First-principles data

| Formula | Symmetry | System | Functional | Remark | Result |
|---|---|---|---|---|---|
| Cd + Cs system (two neutral atoms in free space) | - | lowest electronic state found, relative to the separated-atom limit | scalar-relativistic ωB97M-V | not checked against measurements | interaction energy (1.4 Å apart) 59.12 eV; interaction energy (1.5 Å apart) 41.36 eV; interaction energy (1.6 Å apart) 29.34 eV; interaction energy (1.8 Å apart) 15.32 eV; interaction energy (2 Å apart) 8.401 eV; interaction energy (2.2 Å apart) 4.810 eV |
| reaction Ti(CH3CH(CH3)O)4(NH3)* → Ti(CH3CH(CH3)O)4(NH2)* + H* on N/Ti-terminated TiN(100) | - | - | harmonic transition-state theory on r2SCAN+rVV10//rev-vdW-DF2 | the same calculation in rev-vdW-DF2 missed its lab check on barriers; the barrier may be too low, as DFT didn't follow the whole path | log10 of the forward rate constant in s⁻¹ (200 °C) -11.0; log10 of the forward rate constant in s⁻¹ (300 °C) -6.7; log10 of the forward rate constant in s⁻¹ (400 °C) -3.7; log10 of the backward rate constant in s⁻¹ (300 °C, per site at unit coverages) -10.0 |
| α-cristobalite SiO2(101) with 4.9 single silanols per nm² | - | bis(ethylcyclopentadienyl)ruthenium adsorbed on a full inhibitor layer of (dimethylamino)trimethylsilane (bound by SiMe3(NMe2) + H* → SiC3H9* + C2H7N; 2.5 per nm²), 1.63 nm² cell | transition-state theory on ωB97M-V//r2SCAN+rVV10 | not checked against measurements; with estimated vibrations | log10 of the rate constant of molecular desorption in s⁻¹ (150 °C) 11.0; log10 of the rate constant of molecular desorption in s⁻¹ (250 °C) 12.4 |
| GaAs(110) with an overlayer of HfO₂ | - | Hf atom (bonded to 5 O at 1.97 to 2.24 Å and 1 As at 2.91 Å; 1.9 Å into the amorphous HfO2 from the interface) in a stack | r2SCAN ΔSCF on HSE06 geometries | atoms' shifts narrowly missed their lab check; one small model of the interface; the frozen core made Hf's shifts 21% too large in test molecules | core-level Hf 4f binding-energy shift (relative to the mean line inside the amorphous HfO2) -0.16 eV |
| gas-phase dissociative electron attachment e⁻ + TeMe(vinyl) → Te(vinyl)⁻ + CH3 | - | - | r2SCAN-D4//ωB97X-D3(BJ) | not checked against measurements | thermochemical threshold energy at 0 K 0.13 eV |
| an adlayer of CN on Mo(111) | - | 1.2 nm² cell | rev-vdW-DF2 | - | work function (0.8 per nm²) 4.31 eV; mean Bader charge per adsorbate (0.8 per nm²) -1.61 e; work function (3.3 per nm²) 4.42 eV; mean Bader charge per adsorbate (3.3 per nm²) -1.66 e; work function (5.8 per nm²) 4.59 eV; mean Bader charge per adsorbate (5.8 per nm²) -1.58 e |
| amorphous HfO₂ with 6.7×10¹⁴ OH/cm² | - | reaction O-H* + SiMe(NMe2)3 → O-SiMe(NMe2)2* + HNMe2 (SiMe(NMe2)3 = tris(dimethylamino)(methyl)silane), 1.19 nm² supercell | ωB97M-V//r2SCAN+rVV10 | not checked against measurements; one patch of a glass that a learned potential made | reaction energy (from the separated reactants to the adsorbed products) -1.65 eV; reaction energy (from the separated reactants to the separated products) -1.08 eV; reaction energy (from the separated reactants to the separated products, with the surface annealed) -1.24 eV; desorption energy of the gaseous product 0.57 eV |
| CCHCHCCHC(a) → CHCCHCHC(a) + C(a) on Rh(111) precovered with 4.0 × 10¹⁴ N atoms/cm² | - | surface cell area 1.01 nm² | rev-vdW-DF2 | not checked against measurements; the layer rearranges into a higher form than its reference, and a lower one may exist | reaction energy (each species adsorbed separately) 0.30 eV |
| Si-I | - | substitutional B atom complexed with a substitutional Ga atom, lowest-energy structure taken separately for each charge | HSE06 hybrid DFT | the pair may not be bound | relaxation volume (charge -2, Fermi level at the valence band top) -14.3 Å³; relaxation volume (charge -2, Fermi level at the conduction band bottom) -8.6 Å³; slope of the formation energy with tensile biaxial strain in the (001) plane (charge -2, Fermi level at the valence band top) 110 meV/%; slope of the formation energy with tensile strain under uniaxial stress along [110] (charge -2, Fermi level at the valence band top, minimum over orientations) 48 meV/%; slope of the formation energy with tensile strain under uniaxial stress along [110] (charge -2, Fermi level at the valence band top, maximum over orientations) 54 meV/% |
| gaseous WHCl5 | - | name: pentachlorohydridotungsten | ωB97X-D3(BJ) | - | Hirshfeld charge on the W atom 0.53 e; Hirshfeld charge on the H atom -0.02 e; least positive Hirshfeld charge on one Cl atom -0.11 e; most positive Hirshfeld charge on one Cl atom -0.05 e |
| gaseous MoCp2(NH2)2⁻ | - | doublet, anion of: diamidobis(cyclopentadienyl)molybdenum | ωB97X-D3(BJ) | a ground state's spin is unsure | Hirshfeld charge on the Mo atom 0.54 e; least positive Hirshfeld charge on one cyclopentadienyl ligand -0.49 e; most positive Hirshfeld charge on one cyclopentadienyl ligand -0.40 e; Hirshfeld charge on each amido ligand -0.32 e; Hirshfeld spin population on the Mo atom 0.72; lowest Hirshfeld spin population on one cyclopentadienyl ligand 0.06 |
| intermetallic CuAl₂ | I4/mcm, No. 140 | vacancy-mediated migration of Ni, substitutional on the Al site, paired with V_Al | r2SCAN meta-GGA | - | Bader charge of Ni (in the lowest state) -1.63 e; magnetic moment of Ni (in the lowest state) 0.0 μB; relaxation volume (in the lowest state) -3.3 Å³; shortest Ni-Al distance (in the lowest state) 2.39 Å; shortest Ni-Cu distance (in the lowest state) 2.48 Å |
| Pt(111)/w-Al₀.₆₇Sc₀.₃₃N(0001)/Pt(111) capacitor in short circuit | - | 8 cation planes thick, ordered alloy with zigzag chains of the rarer cation, at +1% biaxial strain, fcc Pt strained to fit the film, abrupt single-domain model | r2SCAN+rVV10 | not checked against measurements | out-of-plane electric field in the film (negative if it opposes the polarization) 1.2 MV/cm |
| tetragonal PbTiO₃ | P4mm, No. 99 | interstitial C atom, growth conditions chosen to minimise the dopant's formation energy, C chemical potential 0 eV referenced to the element | r2SCAN with HSE06 band edges | a lower state may be missing; not checked against measurements | formation energy with Fermi level at valence band top (charge +4) -3.40 eV; formation energy with Fermi level at valence band top (charge +2) 0.63 eV; formation energy with Fermi level at valence band top (charge +1) 2.84 eV; formation energy with Fermi level at valence band top (charge 0) 4.70 eV; formation energy with Fermi level at valence band top (charge -1) 6.84 eV; formation energy with Fermi level at valence band top (charge -2) 9.33 eV |
| the gas-phase dissociation Ru(CO)3 → Ru(CO)2 + CO | - | - | PBE0-D3(BJ)//ωB97X-D3(BJ) | not checked against measurements | bond dissociation energy at 0 K 1.79 eV |
| V_O + H near the interface of a-HfO₂ on a-InGaZn₄O₇ | - | at a depth of 5.4 Å in amorphous HfO₂ from interface 1 | r2SCAN meta-GGA | one site in one model; the passivant doesn't stay bonded at the defect; the defect moves or rebonds away from this site; this method missed its lab check | O-H bond length (charge state +3) 0.973 Å; harmonic O-H stretch wavenumber (charge state +3) 3625 cm-1; anharmonic O-H stretch wavenumber (charge state +3) 3433 cm-1; harmonic O-D stretch wavenumber (charge state +3) 2639 cm-1; anharmonic O-D stretch wavenumber (charge state +3) 2537 cm-1 |